Task: estimate the HSE06 result for the (0 0 1) facet of monoclinic NiNbO4 (#13) (5.0 Å thick layer) (remark: doubtful: this k-mesh is coarse for a metal).
Answer: ionization potential (IP) 8.18 eV

Q: What does PBE give for Pt3Ni5Si4 (P3m1)?
A: The density of electronic states g(E) within roughly 0.4 eV on either side of the Fermi level is 0.423 states/eV per atom.